Calculated properties

Calculations on CuBiSF2 (Cmcm) with DFT-HSE06 yield an electronic permittivity of 4.96, a refractive index of 2.23, a birefringence of 0.202, a reflectance below the gap of 0.145 and an electronic polarisability of 12.0 Å³ per formula unit.
Calculations on AlZnIrTi (F-43m) with DFT-HSE06 yield an electronic permittivity of 21.4, a refractive index of 4.63, a birefringence of 0.000, a reflectance below the gap of 0.416 and an electronic polarisability of 11.9 Å³ per formula unit.